Calculations on Al(SH)Se (space group Cm) with r2SCAN+rVV10 yield a S 3p-band center vs. VBM (occupied states) of -2.66 eV.
Calculations on La2NbRh3As4 (space group P-4m2, no. 115) with r²SCAN yield a cell volume per atom of 19.3 Å^3/atom.
Calculations on KNpCl5 (space group C2/c) with r2SCAN+U yield a heat of formation of -2.13 eV/atom.
With r2SCAN+rVV10, we obtain for Ba2InBiSb (space group P2_1/m, no. 11) an average partial charge on barium by Bader partitioning of 1.28 e, an average partial charge on indium by Bader partitioning of 0.00 e, an average partial charge on bismuth by Bader partitioning of -1.04 e and an average partial charge on antimony by Bader partitioning of -1.54 e.
With r²SCAN, we obtain for La6Y5Mg (space group Immm, no. 71) a shortest La–Mg distance of 3.55 angstrom and a shortest La–Y distance of 3.57 angstrom.
With r2SCAN with spin–orbit coupling, we obtain for CaLaMgTaO6 (space group Pc, no. 7) a spin-splitting energy ΔE (VB) of 0.00 meV and a conduction-electron spin splitting of 0.00 meV.
With r²SCAN, we obtain for HfPdGe (space group P2_1/m, no. 11) an electron occupation of the 5d subshell per hafnium atom of 3.0, a centroid of the occupied Hf 5d PDOS (EF = 0) of -2.89 eV, an electron occupation of the 4d subshell per palladium atom of 9.2, a centroid of the occupied Pd 4d PDOS (EF = 0) of -4.08 eV, an electron occupation of the 4s subshell per germanium atom of 1.3 and a centroid of the occupied Ge 4s PDOS (EF = 0) of -9.79 eV.
Calculations on La2TiPt4Si3 (space group P-4m2, no. 115) with r²SCAN yield a Ti NQCC (absolute value) of 15.8 MHz and a highest Ti NQR frequency of 3.38 MHz.
Calculations on GaCrS3 (space group Pnma) with r²SCAN yield a shortest Ga–S distance of 2.26 angstrom and a shortest Cr–S distance of 2.42 angstrom.
Calculations on C6H6BBrO2 (space group P-1, no. 2) with r2SCAN+rVV10 yield a C45 of -1.0 GPa, a C46 of 4.1 GPa and a C56 of -1.4 GPa.
Calculations on YPt2Ga (space group P6_3/mmc, no. 194) with r²SCAN yield an ε2^inter(3 eV) of 8.6 and an ε2^inter(5 eV) of 8.0.
Calculations on Zr3NiIr2GaAl2 (space group Amm2) with r²SCAN yield a cell volume per atom of 16.8 Å^3/atom.